We ran r²SCAN+rVV10 on orthorhombic CPN3 (space group #19) and found that its E_form is -0.17 eV atom⁻¹.
We ran r2SCAN meta-GGA on hexagonal SrCO3 (space group #189) and found that its E_form is -2.07 eV atom⁻¹. Measurements on SrCO3 (strontianite, Pnma) find a formation enthalpy of -291.9 kcal/mol, or -2.532 eV/atom (298 K).
We ran r²SCAN+rVV10 on monoclinic Ru2WO7 (space group #14) and found that its E_form is -1.63 eV atom⁻¹.
We ran r²SCAN+rVV10 on monoclinic PdTa2O7 (space group #15) and found that its E_form is -2.31 eV atom⁻¹.
When NH4CrCl3 (space group Cc) is calculated with HSE06+D3, the E_form is -1.00 eV atom⁻¹.
We ran r2SCAN meta-GGA on antiperovskite Mg3PN and found that its E_form is -0.88 eV atom⁻¹.
When orthorhombic Cu2RuTe3 (space group #29) is calculated with r²SCAN+rVV10, the E_form is -0.13 eV atom⁻¹.
When ScGaHfO5 (space group Pnma) is calculated with r2SCAN meta-GGA, the E_form is -3.23 eV atom⁻¹.